{"formula": "4H-silicon carbide", "case": "nickel in an interstitial position (Niᵢ), 4H polytype, neutral, 1e20 defects/cm³, averaged over directions", "xc": "r2SCAN + T-matrix and Boltzmann transport", "remark": "this method missed its lab check", "phonon thermal conductivity at room temperature including only the defect's force-constant perturbation and not its mass [W/(m·K)]": 309}